Computed values

With r²SCAN+rVV10, we obtain for CsTlI2Br6 [P-1] a field gradient Vzz (Cs) of 4.79 ×10²¹ V/m², a field gradient's asymmetry (Cs) of 0.71, a quadrupole coupling size (Cs) of 0.397 MHz, a highest NQR line (Cs) of 0.081 MHz, a field gradient Vzz (Tl) of -37.1 ×10²¹ V/m² and a field gradient's asymmetry (Tl) of 0.26.
With r²SCAN+rVV10, we obtain for C16H11BrN2O3 [P-1] a nearest neighbours (C–H) of 1.08 Å, a nearest neighbours (O–N) of 1.23 Å, a nearest neighbours (C–N) of 1.31 Å, a nearest neighbours (C–O) of 1.34 Å, a nearest neighbours (C–C) of 1.37 Å and a nearest neighbours (C–Br) of 1.90 Å.
Calculations on Li3NdTm2Se6 [C2/m] with DFT-HSE06 (remark: 4f levels left out) yield a theoretical least direct gap of 2.91 eV.
With r²SCAN+rVV10, we obtain for KCuUTe3 [Cmcm] a mean electron mass of 2.40 electron masses.
Calculations on K3OBr [P4/mbm] with r²SCAN+rVV10 yield a field gradient Vzz (O) of 0.065 ×10²¹ V/m², a field gradient's asymmetry (O) of 0.00, a quadrupole coupling size (O) of 0.040 MHz, a highest NQR line (O) of 0.012 MHz, a field gradient Vzz (Br) of 0.44 ×10²¹ V/m² and a field gradient's asymmetry (Br) of 0.67.
With DFT-HSE06, we obtain for YCdCr2O8 [I-4m2] a theoretical least direct gap of 1.71 eV.
Calculations on SrRhGe2Si [I4mm] with DFT-r2SCAN yield an interband ε2 (0.5 eV) of 49, an interband ε2 (0.75 eV) of 57, an interband ε2 (1 eV) of 44, an interband ε2 (1.25 eV) of 49, an interband ε2 (1.5 eV) of 28 and an interband ε2 (2 eV) of 12.
With r²SCAN+U, we obtain for PaU4O10 [I4/m] a states at the Fermi level per eV per atom of its element (Pa 6d) of 0.009, a states at the Fermi level per eV per atom of its element (Pa 5f) of 0.30, a states at the Fermi level per eV per atom of its element (U 6d) of 0.027, a states at the Fermi level per eV per atom of its element (U 5f) of 0.87 and a states at the Fermi level per eV per atom of its element (O 2p) of 0.016.
Calculations on Ba6Ag5Ga [Immm] with DFT-r2SCAN yield a states at the Fermi level of 0.88 per eV per atom.
With r²SCAN+rVV10, we obtain for PtSnS3 [Pnma] a theoretical band gap with spin-orbit coupling of 0.00 eV.
With DFT-r2SCAN, we obtain for Fe3Ni4 [I4/mmm] a resistivity times mean free path along worst axis of 12.6 ×10⁻¹⁶ Ω m² and a spin polarisation of current of 80 %.
With DFT-r2SCAN, we obtain for Y2PdCu3 [Pmm2] an interband ε2 (0.5 eV) of 75, an interband ε2 (0.75 eV) of 51, an interband ε2 (1 eV) of 42, an interband ε2 (1.25 eV) of 28, an interband ε2 (1.5 eV) of 18 and an interband ε2 (2 eV) of 8.3.